| Crystal | Symmetry | Method | Remark | Result |
|---|---|---|---|---|
| tetragonal hafnium nickel phosphide HfNi$_{4}$P$_{2}$ | P4$_{2}$/mnm | r²SCAN | - | abs. cross section per particle volume (small sphere in water, 400–700 nm) 18 μm²/μm³; abs. cross section per particle volume (small sphere in water, 700–1350 nm) 6.3 μm²/μm³ |
| trigonal strontium rhodium hafnium oxide Sr$_{4}$Rh$_{2}$HfO$_{9}$ | P321 | HSE | - | theoretical minimum direct energy gap 3.91 eV; theoretical fundamental gap including spin–orbit effects 3.84 eV; theoretical lowest direct energy gap with spin–orbit effects 3.84 eV |
| triclinic mercury indium fluoride HgInF$_{6}$ | P$\bar{1}$ | r²SCAN | - | net magnetic moment μ 0.00 Bohr magnetons per atom |
| monoclinic indium ruthenium iodide In$_{2}$RuI$_{8}$ | C2/m | HSE | - | theoretical minimum direct energy gap 2.05 eV; theoretical fundamental gap including spin–orbit effects 1.96 eV; theoretical lowest direct energy gap with spin–orbit effects 2.03 eV |
| tetragonal Ra$_{2}$Cu$_{3}$O$_{4}$Br$_{2}$ | I4/mmm | r2SCAN+U | - | E$_{hull}$ 0.0 meV atom⁻¹; ρ$_{calc}$ 5.92 g cm⁻³; ΔE$_{f}$ with SOC -1.645 eV atom⁻¹ |
| hexagonal Au-Zn-In compound Au$_{5}$Zn$_{3}$In | P6$_{3}$/mcm | r²SCAN | - | g(E$_{F}$) 0.20 per eV per atom |
| monoclinic Ba-Ga-Bi compound Ba$_{5}$Ga$_{2}$Bi$_{5}$ | C2/m | r2SCAN+rVV10 | - | EFG V$_{zz}$ (Ga) -4.58 ×10²¹ V/m²; EFG asymmetry parameter η at the Ga site 0.07; magnitude of the Ga quadrupole coupling constant 18.9 MHz; Ga NQR frequency ν$_{NQR}$ (highest line) 9.47 MHz |
| monoclinic rubidium lanthanum promethium selenide Rb$_{2}$LaPmSe$_{4}$ | P2/m | r2SCAN+rVV10 | 4f levels left out | theoretical minimum direct energy gap 2.37 eV |
| Dy1 Pt2 Si2 | I4/mmm | r²SCAN | - | mean Bader effective charge Q$_{B}$ of Dy 1.71 e; mean Bader effective charge Q$_{B}$ of Pt -1.35 e; mean Bader effective charge Q$_{B}$ of Si 0.50 e |
| tetragonal Sc-Mg-Pd-In compound Sc$_{2}$MgPd$_{4}$In | P4/mmm | r²SCAN | - | E$_{f}$ -0.85 eV atom⁻¹ |
| monoclinic Cu(O$_{2}$)(SeO$_{3}$) | P2$_{1}$/c | r²SCAN | - | EFG V$_{zz}$ (Cu) -12.6 ×10²¹ V/m²; EFG asymmetry parameter η at the Cu site 0.19; magnitude of the Cu quadrupole coupling constant 67.0 MHz; Cu NQR frequency ν$_{NQR}$ (highest line) 33.7 MHz; EFG V$_{zz}$ (Se) -34.4 ×10²¹ V/m²; EFG asymmetry parameter η at the Se site 0.27 |
| SrCaAgZn | F-43m | r²SCAN | - | Re(ε) at 633 nm -3.3; ε″(633 nm) 4.3 |
| tetragonal Ni-Rh-Pt compound Ni$_{2}$RhPt | I$\bar{4}$m2 | r²SCAN | - | nickel 3d density of states at the Fermi energy per eV per nickel atom 1.12; rhodium 4d density of states at the Fermi energy per eV per rhodium atom 0.66; platinum 5d density of states at the Fermi energy per eV per platinum atom 0.40 |
| rhombohedral La$_{8}$Sb$_{3}$Te$_{4}$S | R$\bar{3}$m | r2SCAN+rVV10 | - | bare intraband plasma frequency ħω_p 2.94 eV; lowest principal unscreened plasma frequency 2.82 eV; first (lowest) plasmon energy 1.39 eV; transparency window width above the plasmon energy 0.00 eV; total solar absorptance of an opaque surface 61 %; visible light transmittance of a 10 nm film 57 % |
| tetragonal zirconium iridium platinum silicide Zr$_{2}$IrPt$_{3}$Si$_{4}$ | P$\bar{4}$m2 | r²SCAN | - | g(E$_{F}$) 0.16 per eV per atom |
| tetragonal Sc-Ir-Al compound ScIr$_{2}$Al | P4/mmm | r²SCAN | - | magnitude of the Al quadrupole coupling constant 3.30 MHz; Al NQR frequency ν$_{NQR}$ (highest line) 0.991 MHz |